Computed values

Within LDA, an atomically thin sheet of V2MoO8 (remark: doubtful) is found to have an electron affinity of 7.5 eV.